First-principles data

* monoclinic HfO₂, Si_Hf-Sc_Hf: DFT-HSE06 (remark: the host may rearrange around Sc_Hf–Si_Hf(+1)) spin magnetic moment in the +1 charge state 2 Bohr magnetons
* hexagonal GaN, Nᵢ-O_N: DFT-HSE06 (remark: O_N–N_i(-2) has rearranged away from the named sites) spin magnetic moment in the -2 charge state 0 Bohr magnetons
* α-Al₂O₃, V_O-C_Al: DFT-HSE06 (remark: C_Al–v_O(-4) can rearrange into a lower defect; C_Al–v_O(-4) may not be converged; C_Al–v_O can rearrange into a lower defect; the host may rearrange around C_Al–v_O(-4)) spin magnetic moment in the -4 charge state 1 Bohr magnetons
* 4H-SiC (space group P63mc), vacancy of Si next to interstitial H: DFT-HSE06 (remark: v_Si–H_i can rearrange into a lower defect) spin magnetic moment in the 0 charge state 1 Bohr magnetons, spin magnetic moment in the -2 charge state 1 Bohr magnetons, spin magnetic moment in the -3 charge state 0 Bohr magnetons